r2SCAN gives Pd2Cu3In2 (C2/m) an electronic density of states near the Fermi level (within about 0.2 eV) of 0.286 states/eV per atom, a G_VRH of 29.06 GPa, a Young's modulus (Voigt–Reuss–Hill average) of 81.27 GPa, a ν (Hill average) of 0.398, an aggregate compressional wave velocity VP of 4.159 km s⁻¹ and an aggregate shear-wave velocity VS of 1.710 km s⁻¹.

r2SCAN-L gives orthorhombic Cr2Zr2CN3 (Imm2) (cell parameters taken from Zr2Mo2CN3) an electronic density of states near the Fermi level (within about 0.2 eV) of 0.492 states/eV per atom, a DOS spin polarization near EF of 29.49 % and a highest spin moment of any atom of 1.338 μ_B.